r2SCAN+rVV10 gives rhombohedral AuSb₃Te₄Y₈ in R3̄m an Au-site Vzz of -13.9 ×10²¹ V/m², a (Vxx − Vyy)/Vzz at the Au site of 0.00, an unsigned quadrupole coupling constant (QCC) of Au of 183 MHz, a highest NQR transition frequency for Au of 91.7 MHz and a (Vxx − Vyy)/Vzz at the Sb site of 0.03.
HSE06 gives cubic F₆Fr₂KZn in Fm3̄m a calculated energy band gap of 0.95 eV.
r2SCAN+rVV10 predicts that tetragonal cadmium tin phosphide (101) grown on tetragonal zinc tin phosphide (101), coincidence cell 3 has an interface dipole Δ of -0.59 eV.
r2SCAN+rVV10 predicts that HgIn2Se3S in P1 has a Hg-site Vzz of 2.30 ×10²¹ V/m², a (Vxx − Vyy)/Vzz at the Hg site of 0.36, an unsigned quadrupole coupling constant (QCC) of Hg of 21.6 MHz and a highest NQR transition frequency for Hg of 11.0 MHz.
r2SCAN predicts that tetragonal Ge₂IrMn₂RhTi₂ in P4̄m2 has an Ir-site Vzz of -0.47 ×10²¹ V/m², a (Vxx − Vyy)/Vzz at the Ir site of 0.00, an unsigned quadrupole coupling constant (QCC) of Ir of 9.29 MHz and a highest NQR transition frequency for Ir of 4.64 MHz.
r2SCAN predicts that monoclinic Ir₂La₃Sn₄ in C2/m has an Ir-site Vzz of 12.5 ×10²¹ V/m², a (Vxx − Vyy)/Vzz at the Ir site of 0.64, an unsigned quadrupole coupling constant (QCC) of Ir of 247 MHz and a highest NQR transition frequency for Ir of 132 MHz.
r2SCAN predicts that the 193Ir Mössbauer spectrum of tetragonal IrMnP₂Sr in I4̄m2 has an electric quadrupole splitting at the iridium nucleus of 2.53 mm/s, an Ir-site Vzz of 16.4 ×10²¹ V/m² and a (Vxx − Vyy)/Vzz at the Ir site of 0.00.
r2SCAN predicts that hexagonal perovskite Ba₃Ir₂MgO₉ has a DOS at the Fermi level (SOC included) of 0.33 per eV per atom.
r2SCAN+rVV10 shifted to the HSE06 gap predicts that triclinic C₂₆H₁₈Cl₆N₂O₂ in P1̄ has an Abbe number Vd of 3.6.
r2SCAN+SOC predicts that orthorhombic CoGe₂Ni in Pmc2₁ has a magnetocrystalline anisotropy constant of 0.046 MJ/m³ and an anisotropy energy E_ani of 0.015 meV per magnetic atom.
r2SCAN gives orthorhombic O₅OsRb₃ in Cmcm an Os-site Vzz of -53.7 ×10²¹ V/m², a (Vxx − Vyy)/Vzz at the Os site of 0.58, an unsigned quadrupole coupling constant (QCC) of Os of 1116 MHz and a highest NQR transition frequency for Os of 588 MHz.
r2SCAN+rVV10 with HSE06 band edges gives the cubic ruthenium aluminide (100)/orthorhombic strontium pyroniobate (010) contact (remark: this method failed a lab check: a barrier's change between two metals on one substrate) a Schottky barrier to the conduction band of 0.02 eV.
r2SCAN predicts that orthorhombic Al₁₂CrFe in Amm2 has a Curie-Weiss temperature θCW of -182 K and a spin-wave bandwidth of 199 meV.
r2SCAN+rVV10 with HSE06 band edges predicts that the Mn_Sn defect in triclinic Au₂K₂S₄Sn in P1̄ (optimal growth conditions for forming the defect) has a formation energy at the VBM for charge state +1 of 0.31 eV and a formation energy at the VBM for charge state 0 of 0.92 eV.
r2SCAN gives orthorhombic Au₂Nb₂Rh in Immm a (Vxx − Vyy)/Vzz at the Nb site of 0.25.
r2SCAN+SOC predicts that orthorhombic Ba₂GaInS₅ in Cmc2₁ has an undoped conductivity σ divided by scattering time τ at 900 K of 3.2e-05 ×10¹⁸ per Ω m s.
r2SCAN gives orthorhombic Au₂Na₂Zn in Immm an Au-site Vzz of -34.1 ×10²¹ V/m² and a (Vxx − Vyy)/Vzz at the Au site of 0.68.
r2SCAN+SOC predicts that monoclinic Fe₂Ni₆Pt in C2/m has a magnetocrystalline anisotropy constant of 0.38 MJ/m³ and an anisotropy energy E_ani of 0.031 meV per magnetic atom.
r2SCAN gives Mg6Ir2Au in P-3m1 an Ir-site Vzz of -2.54 ×10²¹ V/m², a (Vxx − Vyy)/Vzz at the Ir site of 0.00, an unsigned quadrupole coupling constant (QCC) of Ir of 50.1 MHz, a highest NQR transition frequency for Ir of 25.1 MHz, an Au-site Vzz of 2.56 ×10²¹ V/m² and a (Vxx − Vyy)/Vzz at the Au site of 0.00.
r2SCAN+SOC gives rhombohedral Br₆OsRb in R3̄m a magnetocrystalline anisotropy constant of 4.08 MJ/m³ and an anisotropy energy E_ani of 6.4 meV per magnetic atom.
HSE06+SOC gives electrons in C4H5LiO2 in C2/c (remark: The electrons are so heavy that they may hop rather than move in bands, which the calculation assumes) a maximum PF/τ at 300 K of 9.5 ×10¹⁰ W/(m K² s), a maximum PF/τ at 600 K of 9.7 ×10¹⁰ W/(m K² s) and a maximum PF/τ at 900 K of 8.4 ×10¹⁰ W/(m K² s).
r2SCAN predicts that anhydrite II (CaO₄S) (calculated at 600 K) has a lattice contribution to the thermal conductivity of 3.0 W/(m·K), a lattice thermal conductivity κL for 100 nm grains of 2.7 W/(m·K), a lattice thermal diffusivity αL of 1.1 mm²/s and a Cv-weighted anharmonic phonon linewidth as % of frequency of 3.3.
r2SCAN+SOC gives holes in orthorhombic AsTeY in Pnma (remark: The undoped crystal's own electrons and holes change the coefficient by 10 μV/K or more up to 10²¹ per cm³ at 300 K, up to 10²¹ at 600 K and up to 10²¹ at 900 K, and the second set's often at heavier doping and lower temperature too. Those values, of which some even have their sign reversed, hang on the overlap, and on giving electrons and holes the same relaxation time. r2SCAN can close a real gap. HSE06 gives these bands no gap) a thermopower at 300 K for a doping level of 1e+19 cm⁻³ of -5 μV K⁻¹, a thermopower at 300 K for a doping level of 1e+20 cm⁻³ of -3 μV K⁻¹ and a thermopower at 300 K for a doping level of 1e+21 cm⁻³ of 3 μV K⁻¹.
r2SCAN+SOC gives tetragonal Co₄CrGa₃ in P4/mmm a magnetocrystalline anisotropy constant of -0.0034 MJ/m³ and an anisotropy energy E_ani of -0.0007 meV per magnetic atom.